First-principles data

Within revPBE, FeNiGe [P63/mmc] is found to have a total magnetic moment per atom of 0.84 μB per atom. A two-dimensional crystal of gallium(II) sulfide (GaS) was studied in DFT-LDA (remark: doubtful: it includes the strain energy of another functional's geometry), where its ΔH_f equals -0.70 eV atom⁻¹. Within PBE+D3(BJ), ZnSnO2 [P4mm] (3 + 3 superlattice) is found to have an atomic volume of 15.7 Å^3/atom. Within r²SCAN, Si3Ge3Sn2 [Pm] (1 + 1 superlattice) is found to have an atomic volume of 24.6 Å^3/atom. Within GGA-PBE, CoPd2Ni2 [R3m, rhombohedral] is found to have a total magnetic moment per atom of 0.75 μB per atom. Within PET-OMAD-S (machine-learned potential), InGa3As2P2 [Pm, monoclinic] (periodic 2/2 multilayer) is found to have an atomic volume of 22.7 Å^3/atom. MgCdS2 [I-42d, tetragonal] was studied in PET-OMAD-S (machine-learned potential), where its ΔH_f equals -1.03 eV atom⁻¹. Within r²SCAN+D3(BJ), a sheet of GaSe (two layers, parallel, Se over Ga) is found to have a VBM depth below vacuum of 5.70 eV. BaCaNb2O6 [Amm2, orthorhombic] was studied in GGA-PBEsol (remark: doubtful), where its density of states within about 0.4 eV of the Fermi energy equals 0.245 states/eV per atom. Y2In [P63/mmc, hexagonal] was studied in LAK (remark: doubtful), where its density of states within about 0.4 eV of the Fermi energy equals 0.961 states/eV per atom. Within DFT-LDA, a two-dimensional crystal of Pt3Se4Te2 (remark: doubtful) is found to have a density of states within about 0.2 eV of the Fermi energy of 0.248 states/eV per atom. Within GGA-PBE, Co6AgIr [P-3m1, trigonal] (periodic 2/2 multilayer) is found to have an atomic volume of 12.2 Å^3/atom. Mg2Zn2S2SeTe [P1, triclinic] (periodic 2/2 multilayer) was studied in GGA-PBE, where its calculated energy gap equals 1.44 eV. Within DFT-LDA, Zn2PBr [P3m1, trigonal] is found to have a ΔH_f of -0.45 eV atom⁻¹. Within rev-vdW-DF2, a two-dimensional crystal of GST124 (GeSb2Te4) (bilayer, parallel stacking, Te over Sb) is found to have a cell parameter a of 4.242 Å, a nearest-neighbor distance averaged over all atoms of 2.982 Å, an out-of-plane distance between the outermost atoms of 25.34 Å and a center-to-center interlayer distance of 14.23 Å. Within r²SCAN, Ti2SiGe [Pmmm, orthorhombic] (remark: doubtful: it includes the strain energy of another functional's geometry) is found to have a ΔH_f of -0.49 eV atom⁻¹.